Computed values

formula & system & theory & remark & shortest Ge-Ge bond distance [angstrom] & d$_{max}$(Ge–Ge) [angstrom] & distance from surface Ge to the bonded Hf atom of the adsorbate [angstrom] \\
\hline
dimerized Ge(100) (2×1) with a monolayer of H, one on each dimer atom & surface Ge atom (bonded to 3 Ge, and to Hf of the adsorbate; 0.2 Å above the adsorbate-free surface's top heavy atom) beside the adsorbed product of the step Ge-H* + Hf(NMe2)4 → Ge-Hf(NMe2)3* + HNMe2, coverage 0.78 per nm² & r²SCAN+rVV10 & the product may have lower forms & 2.47 & 2.52 & 2.78 \\